Computed values

Calculations on an O atom (bonded to 1 In, 1 Ga and 1 Zn; 3.69 Å from the defect) at an O vacancy (charge +2; the missing O was bonded to 2 In, 1 Ga and 1 Zn; nearest metals Zn at 1.9 Å, Ga at 2.0 Å, In at 2.3 Å, In at 3.1 Å and In at 3.6 Å) in underdense amorphous InGaZnO4 of density 5.24 g/cm³ with HSE06 on r2SCAN geometries (remark: such values missed their lab check; a learned potential made the glass; includes a lasting rearrangement of the glass) yield a ¹⁷O quadrupole coupling C_Q (eQV_zz/h) of 4.28 MHz.